Computed values

According to r2SCAN meta-GGA, an O atom (bonded to 2 Ga and 1 Zn; 3.01 Å from the defect) at interstitial H (charge -1; as H on metal; nearest metals Zn at 1.6 Å, Zn at 1.7 Å, Zn at 2.8 Å, Ga at 3.0 Å and Zn at 3.1 Å) in gallium zinc oxide (amorphous, 2 Ga per 1 Zn) (remark: not checked against measurements; a learned potential made the glass; usually not the lowest form at this charge; without the cell's charged background, about 0.2 eV higher per unit of positive charge; with the core hole its sign may differ) has an initial-state oxygen 1s core-electron binding energy minus its mean value in the film without defects of -0.11 eV and an initial-state chemical shift of the O 1s XPS binding energy from the same atom's defect-free value of -0.14 eV.
At the rev-vdW-DF2 level, the reaction Ru(Me-amd)2(CO)2* → Ru(Me-amd)(CO)2* + Me-amd* on Ru(10-15) precovered with 5.9 NH per nm² (1.69 nm² cell, Me-amd: N,N'-dimethylacetamidinate) (remark: the layer rearranges into a higher form than its reference, and a lower one may exist; the search may have missed a lower arrangement of the layer) shows a length of the breaking Ru-N bond in the transition state of 2.63 Å, a TS imaginary mode frequency with a frozen slab (absolute value) of 78 1/cm, a net adsorbate charge at the transition state from Bader analysis of -1.05 e and a zero-point energy contribution to the forward activation barrier of 0.04 eV.
At the r2SCAN meta-GGA level, N on O's site next to a vacancy of O in alpha-Al2O3 [R-3c] (net spin 1 μB at charge +2 and 0 μB at charge +1, in a metastable form at charge +2) (remark: such energies were too low in their lab check) shows a vertical emission energy for recombination of a conduction band electron with the defect in charge state +2 of 4.70 eV and a vertical optical transition energy for hole ionization at q = +2 of 2.45 eV.
At the RPBE level, Mn diffusion along the Σ27 (115)[1-10] symmetric tilt grain boundary in fcc Cu (remark: the same calculation in r2SCAN missed its lab check) shows an activation energy for migration of the Mn–vacancy pair on Cu sites along [1-10] of 0.60 eV, an activation energy for migration of the Mn–vacancy pair on Cu sites along [55-2] of 0.80 eV and an E_m of the Mn interstitial/interstitialcy along [1-10] of 0.59 eV.